Computed values

DFT-PBEsol predicts that ZrGe2Si3N8 (C2) has a shear modulus (Hill average) of 88.38 GPa, a Young's modulus (Hill average) of 229.0 GPa, a Poisson's ratio (Hill average) of 0.296, a longitudinal speed of sound in a polycrystal of 8.065 km/s and a transverse speed of sound in a polycrystal of 4.344 km/s.

PET-OMat-S (machine-learned potential) predicts that Ca2Hg3Ge (R-3m) has an energy of formation of -0.30 eV/atom.

revTPSS gives YAlSe3 (P63/mmc) a theoretical smallest direct gap of 0.359 eV.

DFT-PBE predicts that NbRuO4 (#65) has a net moment of 0.17 μB/atom.

revPBE gives Ir2CoRuSi8 (#10) a density of states within about 0.4 eV of the Fermi level of 0.407 states/eV per atom.

DFT-PBEsol predicts that In2ScGa2AlN6 (Cm) (+0.5% uniaxial strain along [001]) has a volume of 13.0 Å³/atom.

DFT-PBEsol gives SnZrO4 (#65) a shear modulus (Hill average) of 91.02 GPa and a Young's modulus (Hill average) of 237.0 GPa.

DFT-PBEsol gives AgFe3 (#221) a volume of 12.6 Å³/atom.

DFT-PBEsol predicts that AgLi2HF2 (#164) ((0001)-plane biaxial strain: +3%) has a volume of 10.4 Å³/atom.

r²SCAN+D3(BJ) predicts that ZrHf3Se8 (#12) ((100)-plane biaxial strain: -1%) (remark: doubtful) has a mean electron mass of 0.44 m_e.

DFT-r2SCAN predicts that AlSc2YN4 (#160) has a theoretical smallest direct gap of 1.750 eV.

PET-MAD-S 1.6 (machine-learned potential) gives Hf3TaSi3Ge (#6) a shear modulus (Hill average) of 85.77 GPa, a Young's modulus (Hill average) of 217.0 GPa, a Poisson's ratio (Hill average) of 0.265, a longitudinal speed of sound in a polycrystal of 4.967 km/s, a transverse speed of sound in a polycrystal of 2.808 km/s and an elastic Debye temperature of 364.0 K.

r²SCAN+D3(BJ) predicts that Lu4C2TeSe (#160) has a volume of 24.8 Å³/atom.

DFT (LDA) gives AlGa2N3 (#71) (uniaxial strain ∥ [100]: -3%) an energy relative to the unstrained cell of 12.51 meV/atom and a uniaxial stress, positive in tension of -15.49 GPa.

HSEsol predicts that ilmenite SnMgO3 has a theoretical smallest direct gap of 4.274 eV.

DFT (LDA) gives Zn5STe4 (#160) a mean electron mass of 0.11 m_e.